Simulation summary

harmonic transition-state theory on RPBE//rev-vdW-DF2 predicts that the reaction HCOOH* → HCOO* + H* on Ru(10-15) precovered with 1.8 acac per nm² (1.69 nm² cell, acac: acetylacetonate) (remark: the barrier may be far too high, as the path may not begin at the reactant's lowest pose) has a log10 of the forward rate constant in s⁻¹ (200 °C) of 13.0, a log10 of the forward rate constant in s⁻¹ (300 °C) of 13.1, a log10 of the forward rate constant in s⁻¹ (400 °C) of 13.1 and a log10 of the backward rate constant in s⁻¹ (300 °C, per site at unit coverages) of 0.1. LAK on r2SCAN geometries gives an In atom (bonded to 5 O at 2.04 to 2.26 Å) in a-In–Ga–Zn–O with cation ratio In:Ga:Zn = 5:1:3 (defect-free, melt-quenched sample 5) (remark: such values missed their lab check, which had only other elements; a learned potential made the glass) a quadrupole coupling C_Q of ¹¹⁵In of 336 MHz. PBEsol on HSE06 geometries predicts that the gallium–aluminum complex (Ga_Ge–Al_Ge) in rutile GeO₂ (charge -1, spin 1/2, about Cs symmetry, nucleus: Ge with 6 O at 1.86 to 1.93 Å, 3.32 Å from the atom with the most spin) has a quadrupole coupling eQVzz/h of ⁷³Ge of -20.7 MHz and a net spin on the atom (in its Voronoi cell) of -0.001 electrons. r2SCAN+rVV10 predicts that the antipolar Pbca phase of HfO₂ with Tb substituted on 6.25% of the cation sites and 1.56% of the O sites vacant for charge compensation (fully relaxed, single Hf₃₀Tb₂O₆₃ SQS) (remark: not checked against measurements) has a shortest edge of the pseudocubic cell of 5.026 Å, a middle edge of the pseudocubic cell of 5.072 Å and a longest edge of the pseudocubic cell of 5.238 Å. RPBE gives ZrBaO₃ [Pm3̄m, #221] (cubic perovskite, ideal tensile test along [100], cell free to relax under zero stress in the other components) (remark: past the first instability in r2SCAN) a true tensile stress (at 5% tensile strain) of 8.96 GPa, a true tensile stress (at 7.5% tensile strain) of 11.8 GPa, a true tensile stress (at 10% tensile strain) of 13.9 GPa, a true tensile stress (at 12.5% tensile strain) of 15.3 GPa, a true tensile stress (at 15% tensile strain) of 16.2 GPa and a true tensile stress (at 17.5% tensile strain) of 16.7 GPa. r2SCAN molecular dynamics predicts that one impact of a neutral 25 eV H atom on dimerized Si(100) (2×1) with a single H chemisorbed on every dimer atom (θi = 0°, b = 1.92 Å from Si at −1.2 Å and 0.14 Å from Si at −2.5 Å relative to the top, T_slab = 0 K, depth positive below the host's top atom and negative above) (remark: the pseudopotentials make the closest collision's repulsion too low; one trajectory, not a mean) has a gain in potential energy (at 0.1 fs) of -0.05 eV, a gain in potential energy (at 1 fs) of -0.08 eV, a gain in potential energy (at 1.9 fs) of -0.14 eV, a gain in potential energy (at 2.9 fs) of -0.23 eV, a gain in potential energy (at 3.8 fs) of -0.38 eV and a gain in potential energy (at 4.7 fs) of -0.41 eV. PBE0-D3(BJ)//ωB97X-D3(BJ) predicts that the gas-phase electron-impact dissociative ionization Cr(C₆H₆)(CO)₂ + e⁻ → C₆H₆⁺ + Cr(CO)₂ + 2e⁻ (remark: not checked against measurements; a ground state's spin is unsure) has a thermochemical threshold energy at 0 K of 11.01 eV. r2SCAN predicts that an extra Tl atom in porous OSG (SiCOH) with CH3:Si = 2:3 (defect charge 0, energetically preferred site of each cell, arithmetic mean over cells) (remark: this method missed its lab check; the glass is a bond-switching model) has a distance from Tl to its nearest atom of 2.99 Å. r2SCAN+rVV10 on rev-vdW-DF2 geometries gives an ordered monolayer of the phosphonic acid C11H26NO3P (R-PO(OH)2 → RPO3H* + ½ H2, R = 11-aminoundecyl) on unmodified rhodium (111) (remark: not checked against measurements; a small difference, which magnifies errors) a reaction energy per added molecule (on going from 3.22 to 4.02 per nm², negative if favourable) of -3.3 eV and a reaction energy per added molecule (on going from 4.02 to 4.60 per nm², negative if favourable) of -2.1 eV. r2SCAN molecular dynamics gives the aluminum recoil atom in AlF₃ (α-AlF₃, 6 F neighbours, 176-atom supercell at 0 K, PKA direction [-0.28 1 -0.72 -0.28], 24° from the closest bond direction, impact parameter 0.8 Å with the F atom 1.6 Å ahead, single trajectory at E_PKA = 74 eV) a distance of the struck atom from its site (at 3.43 fs) of 0.77 Å, a distance of the struck atom from its site (at 4.96 fs) of 1.06 Å, a distance of the struck atom from its site (at 7.29 fs) of 1.44 Å, a distance of the struck atom from its site (at 10.62 fs) of 1.96 Å, a distance of the struck atom from its site (at 16.15 fs) of 2.80 Å and a distance of the struck atom from its site (at 24.46 fs) of 3.96 Å. HSE06 ΔSCF on r2SCAN geometries gives the oxygen–nitrogen complex (O_N–N_B) in h-BN [P6₃/mmc, #194] (at the measured lattice, charge -1, atom: B with 1 O at 1.37 Å and 2 N at 1.45 Å, 1.4 Å from the defect) (remark: such values missed their lab check, which had only other elements) a core-level B 1s binding-energy shift (relative to the perfect crystal) of -0.45 eV. HSE06 on r2SCAN+rVV10 geometries gives polar Pca2₁ Hf₀.₅Zr₀.₅O₂ with cation-site Sc and anion-site H fractions of 3.12% and 1.56% respectively (stress-free, single Zr₁₆Hf₁₅ScO₆₃H special quasirandom structure, collective polarization reversal through the nonpolar tetragonal intermediate) (remark: not checked against measurements) a switching barrier of 57.6 meV per formula unit. LAK ΔSCF on r2SCAN geometries predicts that a Ga atom (neighbours O at 1.85, 1.87 and 1.91 Å; H at 1.54 Å; nearest metal Ga at 3.02 Å; 1.54 Å from the defect) at interstitial H (charge -1; as H on metal; nearest metals Ga at 1.5 Å, Ga at 2.2 Å, Ga at 2.7 Å, Ga at 2.8 Å and Ga at 2.9 Å) in glassy Ga₂O₃ (remark: not checked against measurements; a learned potential made the glass; usually not the lowest form at this charge; without the cell's charged background, about 0.2 eV higher per unit of positive charge) has a core-level Ga 2p binding-energy shift (relative to its element's mean in the defect-free film) of -0.30 eV. RPBE + transition-state theory with a kT/h prefactor gives a regular Al-O bond near the interface of amorphous Al2O3 on amorphous SiO2 (0.1 Å into the amorphous Al2O3 from interface 2, total charge 0, reaction: Al-O + H2 → Al-H + H-O) (remark: one path at one site in one model; the bonds that change differ from those named; more than one step, with one saddle converged; not checked against measurements) a log10 of the zero-point-corrected forward rate per second (at 125 °C) of -8.0, a log10 of the zero-point-corrected forward rate per second (at 400 °C) of 0.8, a log10 of the zero-point-corrected reverse rate per second (at 125 °C) of 1.1 and a log10 of the zero-point-corrected reverse rate per second (at 400 °C) of 6.1. rev-vdW-DF2 gives Hf in place of one Ni atom 5.0 Å below the Ni/Si-terminated NiSi(010) surface (axes b < a < c) (remark: this method missed its lab check on pure metals) a substitution energy (Hf taken from solid Hf, Ni returned to ferromagnetic solid Ni) of 2.16 eV. TASK on r2SCAN geometries predicts that heavily Ga-doped Si₃Ge (P-4m2) with 1.56% substitution on the Ge sublattice (1.9×10²⁰ cm⁻³) (ordered alloy supercell, periodic charge-neutral doping, pristine r2SCAN lattice constants, SOC not included) (remark: not checked against measurements) has a Fermi level below the valence band edge (undoped host with as many holes in jellium) of 0.138 eV. RPBE//rev-vdW-DF2 predicts that the reaction Zr(CH3O)(MeCp)2* → Zr(MeCp)2* + CH3O* on Al-terminated D023-ZrAl3(110) (remark: the barrier may be far too high, as the path may not begin at the reactant's lowest pose) has an activation barrier from the adsorbed reactant of 1.55 eV. r2SCAN+rVV10 gives the band of the O-H stretch of hydrogen-bonded OH bonded to Ge (mixed with the O-H stretch of hydrogen-bonded OH bonded to Si; the lower in wavenumber of 2 such; one mode per cell) at the reacting site before the step Ge-O-H* + Hf(NMe2)4 → Ge-O-Hf(NMe2)3* + HNMe2 (earlier: GeCl4 binds at O-H and loses Cl as HCl, then H2O replaces the grafted group's Cl with OH, releasing HCl (three times)) on alpha-cristobalite SiO₂ (101) surface carrying 4.9 × 10¹⁴ single silanols/cm² (A_cell = 1.6 nm²) (remark: such values missed their lab check in r2SCAN+rVV10) a harmonic wavenumber of 3361 cm-1 and a harmonic wavenumber with D in place of H of 2451 cm-1. r2SCAN+rVV10 gives Mg adsorbed on free-standing single-layer 2H-MoSe₂ a most stable charge with Fermi level in mid gap of 1 e. HSE06 gives the nitrogen–copper complex (N_O–Cu_Zn) in wurtzite ZnO (charge +3, spin 1/2, about Cs symmetry, nucleus: O with 1 N at 1.25 Å, 1.25 Å from the atom with the most spin) (remark: may be spin-contaminated) an isotropic ¹⁷O hyperfine coupling a of -45.1 MHz, an axial ¹⁷O hyperfine coupling b (A∥ = a + 2b) of 43.8 MHz, a quadrupole coupling eQVzz/h of ¹⁷O of -7.48 MHz, a field-gradient asymmetry η of 0.26, a net spin on the atom (in its Voronoi cell) of 0.458 electrons and a net s spin on the atom (in its PAW sphere) of 0.008 electrons. r2SCAN with HSE06 band edges gives palladium substituting for niobium in ferroelectric NbLiO₃ (using elemental reference phases for the atomic chemical potentials) (remark: not checked against measurements) a formation energy with Fermi level in mid gap of 9.65 eV and a most stable charge with Fermi level in mid gap of -1 e. r2SCAN predicts that a Zn atom (bonded to 3 O and 1 H; to 4 O without the defect; 1.80 Å from the defect) at an O vacancy holding two H (charge +2; as one H on metal and a hydroxyl; the missing O was bonded to 4 Zn; nearest metals Zn at 1.9 Å, Zn at 1.9 Å, Zn at 2.1 Å, Zn at 3.2 Å and Zn at 3.4 Å) in amorphous indium zinc oxide with an atomic In:Zn ratio of 1:3 (remark: not checked against measurements; a learned potential made the glass; without the cell's charged background, about 0.2 eV higher per unit of positive charge; with the core hole its sign may differ) has an initial-state Zn 1s binding-energy shift (relative to its element's mean in the defect-free film) of 0.90 eV and an initial-state Zn 1s binding-energy shift (relative to the same atom without the defect) of 1.08 eV. r2SCAN+rVV10 predicts that the reaction Si-O + CH3OH → Si-OCH3 + H-O of one molecule with one Si-O bond in H-free a-SiO_xC_y with 9 at.% C (cell composition Si₄₂C₁₀O₆₄) (in the product structure for one 1.67 Å bond of the attacked SiO4 unit, selected for low transition-state energy, the leaving O bridging 2 Si at an angle of 158°) (remark: the glass is a bond-switching model) has a Bader charge of the attacked Si of 3.26 e, a Bader charge of the leaving O of -1.52 e, a Bader charge of the molecule's O of -1.38 e and a Bader charge of the transferred H of 0.68 e. r2SCAN predicts that an O atom (bonded to 1 In and 3 Zn; 2.88 Å from the defect) at an O vacancy holding two H (charge 0; as two H on metals; the missing O was bonded to 3 In; nearest metals In at 1.9 Å, In at 2.3 Å, In at 2.4 Å, Zn at 3.2 Å and Zn at 3.3 Å) in amorphous In-Zn oxide (In:Zn = 1:1) (remark: not checked against measurements; a learned potential made the glass; includes a lasting rearrangement of the glass; with the core hole its sign may differ) has an initial-state O 1s binding-energy shift (relative to its element's mean in the defect-free film) of 0.19 eV and an initial-state O 1s binding-energy shift (relative to the same atom without the defect) of -0.10 eV.